r2SCAN+U run on orthorhombic SrV3O7 [No. 62], at 600 kelvin finished: frequency ω at which the normalized cumulative κL of 100 nm grains reaches 50% = 90 cm-1, frequency ω at which the normalized cumulative κL of 100 nm grains reaches 90% = 571 cm-1
r2SCAN+U run on BiCrSnO6 [P42nm], at 600 K finished: frequency ω at which the normalized cumulative κL of 100 nm grains reaches 50% = 87 cm-1, frequency ω at which the normalized cumulative κL of 100 nm grains reaches 90% = 225 cm-1
r2SCAN+rVV10 run on tetragonal CdIn2GeAs4 [No. 121], at 600 kelvin finished: frequency ω at which the normalized cumulative κL of 100 nm grains reaches 50% = 42 cm-1, frequency ω at which the normalized cumulative κL of 100 nm grains reaches 90% = 110 cm-1
r2SCAN+rVV10 run on triclinic SbOF3 [No. 2], at 300 kelvin finished: frequency ω at which the normalized cumulative κL of 100 nm grains reaches 50% = 36 cm-1, frequency ω at which the normalized cumulative κL of 100 nm grains reaches 90% = 220 cm-1